tetragonal FeCo₄Ir₁₅ (space group P4/mmm, tetragonal), 193Ir Mössbauer spectrum by r²SCAN => mean isomer shift δ with respect to metallic iridium 0.41 mm/s